DFT results

Task: estimate the DFT (r2SCAN) result for Zr2Fe3Ge [P63/mmc].
Answer: saturation magnetization 0.59 T and spin polarisation at the Fermi level 29 %

Task: estimate the DFT (r2SCAN) result for YTi$_2$Pt$_2$In$_3$ [Amm2].
Answer: N(E$_F$) with SOC 0.39 per eV per atom

Task: estimate the DFT (r2SCAN) result for Sr$_2$Pd$_4$BiSb$_3$ [P$\bar{4}$m2].
Answer: N(E$_F$) with SOC 0.41 per eV per atom

Task: estimate the r²SCAN+U result for ordered MgW$_{0.5}$Mo$_{0.5}$O$_3$ [P2$_1$/c].
Answer: electron effective mass 1.60 mₑ